AgGaSnSiP4 (I-4) by DFT-r2SCAN → ΔHf -0.2 eV atom⁻¹
ZnSnSe3 (I-42d, #122) by r2SCAN+rVV10 → calculated bandgap energy 1.2 eV